DFT results

Ge$_{3}$O$_{4}$Zn [No. 25] | DFT-r2SCAN (remark: doubtful: it includes the strain energy of another functional's geometry) | energy of formation: -1.10 eV/atom
NiPt [No. 166], (11-20) biaxial strain, ε$_{∥}$ = +1%, ε$_{⊥}$ = 0 | PBEsol+DMFT | largest lasting moment of a d shell in the paramagnet: 0.562 μB | largest instantaneous moment of a d shell: 1.059 μB | mass enhancement of the quasiparticles: 2.475
Ir$_{2}$Mg$_{4}$Sc$_{3}$Y [No. 38], -1.5% equibiaxial strain in (010) | DFT-r2SCAN (remark: doubtful: two programs disagree under PBEsol) | lattice constant c: 21.01 Å
Al$_{3}$As$_{4}$GaIn$_{2}$P$_{2}$ [No. 8], at 1 gigapascals | DFT-PBEsol | volume: 23.3 Å³/atom
Mg$_{2}$PdPt [No. 65] | DFT-HSE06 | transverse speed of sound in a polycrystal: 2.428 km/s | elastic Debye temperature: 323.0 K
Ru$_{2}$SiW [No. 123] | DFT-r2SCAN | bulk modulus: 312 GPa
Sr2Au4ZnAgAl4 [C2/m], at 0.5 GPa | DFT-r2SCAN | volume: 20.8 Å³/atom
Li2O [Fm-3m], +2.4% biaxial strain in the (110) plane | DFT-PBEsol | energy relative to the unstrained cell: 5.276 meV/atom | mean in-plane stress, positive in tension: 4.212 GPa
Ni$_{3}$Rh [No. 139], at the lattice parameters of CoNi$_{3}$ | PET-OMat-S (machine-learned potential) | lowest optical phonon at the zone centre (negative if imaginary): 203.4 cm⁻¹
CNRuTi$_{3}$ [No. 44] | SOGGA (remark: doubtful: it includes the strain energy of another functional's geometry) | energy of formation: -0.80 eV/atom
TaNbSi2C4 [P3m1], -4.5% biaxial strain in the (10-10) plane, other dimensions held | DFT-r2SCAN (remark: doubtful) | density of states within about 0.2 eV of the Fermi level: 0.303 states/eV per atom
AuNiTaTi [No. 99] | DFT-PBEsol (remark: without LO-TO splitting) | top optical phonon: 266 cm-1